DFT results

We ran optB88-vdW//rev-vdW-DF2 on the elementary step CH$_3$CHCHC* → CH$_2$CHCHC* + H* on the Al/Cu-terminated θ-CuAl$_2$(101) surface (remark: not checked against measurements; the surface itself rearranges) and found that its reaction energy for separately adsorbed reactants and products is 0.30 eV.
We ran optB88-vdW//rev-vdW-DF2 on the bond-breaking step HCHO* → HCO* + hydrogen adatom on rhodium (111) with a preadsorbed CH$_2$CHCH$_2$ density of 3.0 nm⁻² (in-plane cell area 1.01 nm²) (remark: not checked against measurements) and found that its reaction energy for separately adsorbed reactants and products is -0.47 eV.